Calculated properties

We ran hybrid DFT (HSE06) on TlPO₄·H₂O (P1̄, no. 2) and found that its computed direct band gap is 3.71 eV, its computed band gap with SOC is 3.57 eV and its computed E_g^dir (with SOC) is 3.73 eV. We ran hybrid DFT (HSE06) on Rb₂MnNp₂S₆ (C2/m, no. 12) and found that its computed direct band gap is 2.21 eV. We ran hybrid DFT (HSE06) on Rb₂AgSnBr₅ (Cmc2₁, no. 36) and found that its computed direct band gap is 3.19 eV, its computed band gap with SOC is 2.97 eV and its computed E_g^dir (with SOC) is 3.11 eV. We ran GW (G₀W₀@r2SCAN) on Pb₇Cl₂F₁₂ (P6̄, no. 174) and found that its computed direct band gap is 6.62 eV, its Z(VBM) is 0.79, its renormalisation factor Z at the conduction-band minimum is 0.84, its computed band gap with SOC is 6.15 eV and its computed E_g^dir (with SOC) is 6.18 eV. When Rb₃BaBi(P₂O₇)₂ (P2₁, no. 4) is calculated with hybrid DFT (HSE06), the computed direct band gap is 6.43 eV, the computed band gap with SOC is 5.15 eV and the computed E_g^dir (with SOC) is 5.18 eV. We ran GW (G₀W₀@r2SCAN) on In₂Ti₂O₇ (C2/m, no. 12) and found that its computed direct band gap is 5.22 eV, its Z(VBM) is 0.75, its renormalisation factor Z at the conduction-band minimum is 0.80, its computed band gap with SOC is 5.22 eV and its computed E_g^dir (with SOC) is 5.22 eV. When FrLiTe (P4/nmm, no. 129) is calculated with hybrid DFT (HSE06), the computed direct band gap is 2.75 eV, the computed band gap with SOC is 2.33 eV and the computed E_g^dir (with SOC) is 2.44 eV. When Li₂BeH₄ (I4̄2m, no. 121) is calculated with hybrid DFT (HSE06), the computed direct band gap is 6.73 eV and the computed band gap with SOC is 5.24 eV. When Rb3Ca2Br6F (I4/mmm) is calculated with hybrid DFT (HSE06), the computed direct band gap is 5.53 eV and the computed band gap with SOC is 5.36 eV. We ran hybrid DFT (HSE06) on CsMnO₂ (C2/c, no. 15) and found that its computed direct band gap is 3.79 eV. We ran hybrid DFT (HSE06) on Sr₂Ag(AsO₄)₂ (C2/m, no. 12) and found that its computed direct band gap is 2.36 eV. We ran hybrid DFT (HSE06) on Li₂W(PO₄)₂ (P2₁/c, no. 14) and found that its computed direct band gap is 2.00 eV. We ran hybrid DFT (HSE06) on LaTiOsO6 (P312) and found that its computed direct band gap is 2.85 eV. We ran r2SCAN+U+rVV10 on SrMnCl4 (I41/amd) and found that its computed direct band gap is 4.88 eV. We ran hybrid DFT (HSE06) on RaSrCu2O4 (P4/mmm) and found that its computed direct band gap is 2.14 eV. When Yb₂FeSbO₇ (Imma, no. 74) is calculated with r2SCAN+U, the computed direct band gap is 0.18 eV and the computed band gap with SOC is 0.14 eV.